{"formula": "a-GaZnO (Ga:Zn = 5:1)", "case": "Ga atom (bonded to 5 O; to 6 O without the defect; 3.48 Å from the defect) at an O vacancy (charge +2; the missing O was bonded to 3 Ga; nearest metals Ga at 2.0 Å, Ga at 2.1 Å, Ga at 2.7 Å, Ga at 2.7 Å and Zn at 3.2 Å)", "xc": "HSE06 on r2SCAN geometries", "remark": "such values missed their lab check; a learned potential made the glass; the sign means little, as η is near 1", "quadrupole coupling C_Q of ⁷¹Ga [MHz]": 18.5}
{"formula": "a-InGaO (In:Ga = 1:2)", "case": "Ga atom (bonded to 6 O at 1.89 to 2.25 Å), melt-quench model no. 3, without defects", "xc": "HSE06 on r2SCAN geometries", "remark": "such values missed their lab check; a learned potential made the glass", "quadrupole coupling C_Q of ⁷¹Ga [MHz]": 18.7}